| Formula | Symmetry | System | Method | Remark | Result |
|---|---|---|---|---|---|
| w-aluminum nitride | - | interstitial N (N(i)), q = +2, S = 1/2, approximately C1 symmetry | DD-PBE0 on HSE06 geometries | - | total spin population on the Al atoms 0.08 electrons; total spin population on the N atoms 0.92 electrons |
| α-aluminum oxide | R-3c, no. 167 | F dopant on an O site (F(O)), q = 0, S = 1/2, approximately C2 symmetry | HSE06 hybrid DFT | this charge is never the stable one | total spin population on the Al atoms 0.50 electrons; total spin population on the F atoms 0.17 electrons; total spin population on the O atoms 0.34 electrons |